Simulation summary

r2SCAN+rVV10 predicts that the (0 1 0) surface of cadmium formate dihydrate [P2$_{1}$/c, No. 14] (top layer HO, then O) has a surface formation energy of 0.36 J m⁻².
DFT-r2SCAN gives the (1 0 0) surface of sillimanite-type lithium zinc fluorosulphate (top layer O, then ZnSO$_{2}$) a surface formation energy of 0.59 J m⁻².
DFT-r2SCAN gives the (111) surface of Cu2MnAl Heusler alloy [Fm-3m] (ending in half a plane of Mn over Cu) an out-of-plane displacement of outer manganese atoms (positive away from the slab centre) of -0.12 angstrom.
DFT-r2SCAN predicts that the (1 0 0) surface of PbPt$_{2}$O$_{4}$ [P$\bar{1}$, No. 2] (top layer O, then O and 3 Pt and, on the other side, top layer O, then PbO) has an average surface formation energy of 1.16 J m⁻² and an average of the principal surface stresses (mean of both faces, tension positive) of 1.0 N/m.